Computed values

crystal & symmetry & theory & result \\
\hline
Eu$_{2}$BN$_{2}$I & R$\bar{3}$m & r²SCAN+U, with Eu²⁺ and U = 5 eV & position of the lowest unoccupied 4f level (r2SCAN+U) 11.2 eV; energy position of the topmost occupied 4f state from r²SCAN+U 1.0 eV \\
Ra$_{2}$AcSbO$_{6}$ & R$\bar{3}$ & HSE & calculated smallest direct band-gap energy E$_{g}$,dir 5.16 eV \\